{"formula": "MnP-type NiSi", "sg": "Pnma, no. 62", "case": "(0 0 1) facet, 11.0 Å film", "xc": "vdW-DF-cx", "remark": "doubtful: it includes the strain energy of another functional's geometry", "surface energy per unit area [J/m2]": 2.3}
{"formula": "MnFe₃", "sg": "R3̄m, no. 166", "case": "(112̄0) facet, 7.2 Å film", "xc": "PBEsol", "remark": "doubtful", "surface energy per unit area [J/m2]": 3.5}
{"formula": "Pb₃Cd₂Se₅", "sg": "C2/m, no. 12", "case": "(0 1 0) facet, 12.0 Å film", "xc": "PBEsol", "surface energy per unit area [J/m2]": 0.2}
{"formula": "B₂NP", "sg": "P3m1, no. 156", "case": "(112̄0) facet, 10.1 Å film", "xc": "PBE", "remark": "doubtful: it includes the strain energy of another functional's geometry", "surface energy per unit area [J/m2]": -0.2}
{"formula": "ThCr2Si2-type ScCo₂Si₂", "case": "(1 0 0) facet, 7.5 Å film", "xc": "PBEsol", "surface energy per unit area [J/m2]": 2.6}
{"formula": "TiSiO₄", "sg": "P2/c, no. 13", "case": "(0 0 1) facet, 6.7 Å film", "xc": "PBE", "remark": "doubtful: it includes the strain energy of another functional's geometry", "surface energy per unit area [J/m2]": 1.1}
{"formula": "In₂GaP₃", "sg": "Imm2, no. 44", "case": "(0 1 0) facet, 18.2 Å film", "xc": "WC", "remark": "doubtful: it includes the strain energy of another functional's geometry", "surface energy per unit area [J/m2]": 0.8}
{"formula": "orthorhombic ZnSiN2", "sg": "Pna21", "case": "(100) surface, 5.3 Å film", "xc": "PET-OMat-S (machine-learned potential)", "surface energy per unit area [J/m2]": 1.6}
{"formula": "monoclinic AlNbO₄", "case": "(1 0 0) facet, 17.4 Å film", "xc": "vdW-DF-cx", "remark": "doubtful: it includes the strain energy of another functional's geometry", "surface energy per unit area [J/m2]": 1.6}
{"formula": "CoAgSn2", "sg": "Pmn21", "case": "(010) surface, 20.7 Å film", "xc": "r2SCAN", "remark": "doubtful: it includes the strain energy of another functional's geometry", "surface energy per unit area [J/m2]": 0.6}
{"formula": "FeB-type TiSi", "sg": "Pnma, no. 62", "case": "(0 1 0) facet, 5.5 Å film", "xc": "PET-OMAD-S (machine-learned potential)", "surface energy per unit area [J/m2]": 2.1}
{"formula": "AuCu₄Al₅", "sg": "Cm, no. 8", "case": "(0 1 0) facet, 8.2 Å film", "xc": "PBEsol", "surface energy per unit area [J/m2]": 1.4}
{"formula": "wurtzite InP", "sg": "P6₃mc, no. 186", "case": "(101̄0) facet, 14.6 Å film", "xc": "PET-OMat-S (machine-learned potential)", "surface energy per unit area [J/m2]": 0.5, "observed": "InP (F-43m): surface energy = 0.86 J/m² ((110) face, fracture surface energy)"}
{"formula": "Zn₂AsBr", "sg": "R3m, no. 160", "case": "(112̄0) facet, 6.1 Å film", "xc": "PBE+D3", "remark": "doubtful: it includes the strain energy of another functional's geometry", "surface energy per unit area [J/m2]": 0.4}
{"formula": "ordered HgS₀.₅Te₀.₅", "sg": "R3m, no. 160", "case": "(112̄0) facet, 8.8 Å film", "xc": "SevenNet-0 (machine-learned potential)", "surface energy per unit area [J/m2]": 0.0}
{"formula": "CaH₂", "sg": "Fm3̄m, no. 225", "case": "(1 1 0) facet, 11.4 Å film", "xc": "PBEsol", "surface energy per unit area [J/m2]": 0.6}